Calculated properties

* MgLa$_2$CrO$_6$ (space group R$\bar{3}$, #148), +1.6% (0001) biaxial strain, out-of-plane dimension fixed: r2SCAN reflectivity at 589 nm 14.87 %, refractive index at 589 nm 2.219, imaginary refractive index (589 nm) 0.256, refractive index at 193 nm 2.247, imaginary refractive index (193 nm) 1.153
* VMo$_3$ (space group Fm$\bar{3}$m, #225), under an applied pressure of 7.5 GPa: optB86b-vdW reflectivity at 589 nm 62.27 %, refractive index at 589 nm 3.972, imaginary refractive index (589 nm) 4.170, refractive index at 193 nm 0.752, imaginary refractive index (193 nm) 3.166
* TaAu$_2$Pd (space group Pmmn, #59), at the lattice parameters of TaPt$_2$Pd: r2SCAN reflectivity at 589 nm 46.76 %, refractive index at 589 nm 3.616, imaginary refractive index (589 nm) 2.420, refractive index at 193 nm 1.585, imaginary refractive index (193 nm) 2.246
* TaV$_2$Ge$_2$ (space group P4/mbm, #127): optPBE-vdW reflectivity at 589 nm 52.69 %, refractive index at 589 nm 3.266, imaginary refractive index (589 nm) 3.068, refractive index at 193 nm 1.985, imaginary refractive index (193 nm) 2.734